DFT results

gas-phase ion-pair formation e⁻ + ZnHPh → ZnH⁺ + Ph⁻ + e⁻
functional: ωB97M-V//ωB97X-D3(BJ)
remark: not checked against measurements
thermodynamic threshold (T = 0 K): 10.23 eV

Σ11 (441)/(-2-25)[1-10] asymmetric tilt grain boundary in CsCl-type IrAl
functional: RPBE
remark: not checked against measurements
work of separation into two free surfaces: 2.71 J m-2

Ga-Zn-O in the amorphous phase (Ga:Zn at. ratio 1:5), O atom (bonded to 3 Zn; 3.25 Å from the defect) at an O vacancy holding two H (charge 0; as two H on metals; the missing O was bonded to 4 Zn; nearest metals Zn at 1.7 Å, Zn at 1.8 Å, Zn at 2.8 Å, Zn at 2.9 Å and Zn at 3.7 Å)
functional: r2SCAN meta-GGA
remark: not checked against measurements; a learned potential made the glass; with the core hole its sign may differ
initial-state contribution to the O 1s binding energy shift from the average over O atoms in the defect-free film: -0.62 eV
defect-induced initial-state shift in the O 1s binding energy of the same atom: -0.12 eV

freestanding (100)-oriented film of θ-phase Al2O3 (C2/m, 6 cation layers thick), indexed on a 11.8 × 2.9 × 5.6 Å cell, 2×1 cell, with 2 NH3 taken up on each face per 33 Å² cell
functional: r²SCAN+rVV10
remark: not checked against measurements; some molecules are loosely bound and turn easily; sensitive to the arrangement of H; the k-mesh can miss a band edge
VBM depth below the mean vacuum level of the two faces: 5.04 eV
E_vac − E_CBM averaged over both faces: 0.93 eV
calculated band gap (counting any surface states): 4.10 eV

a shorted capacitor of polar (Pca21) HfO2 (111) between N-ended WN(0001) electrodes, 6 cation planes thick, NiAs-type WN strained to fit the film, abrupt single-domain model, polarization counted from cubic fluorite, at the interface that the polarization points toward
functional: r²SCAN+rVV10
remark: not checked against measurements; the electrode is strained by up to 5.0%; an electrode reconstructed
interplanar distance from the film's interfacial cation layer to the nearest electrode plane: 2.11 Å
electrode rumpling (first atomic layer): 0.28 Å
areal Bader charge density of the nearer half of the electrode: -3.88 e/nm²
⟨q_Bader⟩ of the film's outermost O atoms: -1.07 e
greatest out-of-plane protrusion of the film's O atoms past its interfacial cation layer: 0.88 Å

O_i in amorphous InGaZnO4 generated with a cooling rate of 3 K/ps, charge -1, with O bonded to Ga at 1.82 Å, Ga at 1.86 Å, In at 2.22 Å
functional: r2SCAN meta-GGA
remark: a learned potential made the glass
atoms-in-molecules (AIM) charge on that oxygen atom: -1.28 e

HF2⁻-induced splitting of the Si–N bond of the water-solvated silicon nitride cluster SiF3-N(SiH3)2, 3 further explicit waters, etchant at 1 mol/L, associative path
functional: ωB97M-V/C-PCM//B3LYP-D4
remark: this method missed its lab check; ωB97M-V's Si-N barriers are far below those from measured etch rates
Gibbs free energy of activation ΔG‡ at 25 °C for the greatest climb from the reactants or any previously reached minimum: 32.4 kJ mol⁻¹
log10 of the pseudo-first-order Eyring rate constant per bond in s⁻¹ at 25 °C and 1 mol/L etchant: 7.1

interstitial H near the interface of amorphous Al2O3 on amorphous InGa3Zn2O8, 2.6 Å into the amorphous Al2O3 from interface 1, bonded to 1 O at charge +1, bonded to 1 Al at charge -1
functional: HSE06 hybrid DFT
remark: one site in one model
net spin moment of the cell at charge 0: 1 Bohr magnetons
nearest-neighbor distance of the H atom, to Al, charge state 0: 1.814 Å
IAO charge of the H atom, charge state 0: 0.06 e
largest Hirshfeld-projected spin on any one atom, an H atom, charge state 0: 0.32 Bohr magnetons

P42/nmc tetragonal HfO2 containing 9.38% titanium on the metal sites, stress-free, one quasi-random Hf29Ti3O64 cell
functional: HSE06 on r²SCAN+rVV10 geometries
remark: the same calculation in r2SCAN+rVV10 missed its lab check; the tetragonal cell is distorted, and is tetragonal only on average
energy referenced to the polar Pca21 structure: 33.7 meV per formula unit

interstitial H in a non-crystalline In-Ga-Zn mixed oxide (In:Ga:Zn = 2:1:2 by moles of metal), 161-atom sample no. 5
functional: r2SCAN meta-GGA
remark: a learned potential made the glass; not checked against measurements; the RPA puts such levels lower in energy; the trap may ionise in a larger cell
E_CBM − ε(+1/-1), each charge state in its own ground-state site: -1.13 eV

ferroelectric Pca2_1 Hf0.5Zr0.5O2(111) film sandwiched between Mo-terminated MoN(0001) electrodes under short-circuit conditions, 6 cation planes thick, ordered alloy, NiAs-type MoN strained to fit the film, abrupt single-domain model, polarization counted from cubic fluorite, planes counted from the interface that the polarization points away from
functional: r²SCAN+rVV10
remark: not checked against measurements; the electrode is strained by up to 5.4%
layer-projected DOS at the Fermi energy, cation layer 1: 0.053 per eV per cation
layer-projected DOS at the Fermi energy, cation layer 2: 0.0031 per eV per cation
layer-projected DOS at the Fermi energy, cation layer 3: 0.00019 per eV per cation
layer-projected DOS at the Fermi energy, cation layer 4: 0.00038 per eV per cation
layer-projected DOS at the Fermi energy, cation layer 5: 0.0091 per eV per cation
layer-projected DOS at the Fermi energy, cation layer 6: 0.16 per eV per cation

Pca2₁ HfO2 with an uncompensated oxygen-vacancy concentration of 1.56% of the O sublattice, (111) film at 0% biaxial strain, Hf32O63 cell, uniform polarization reversal with the polar and spacer layers swapping roles
functional: HSE06 on r²SCAN+rVV10 geometries
remark: another path to the same state is lower
calculated band gap (at the transition state): 2.79 eV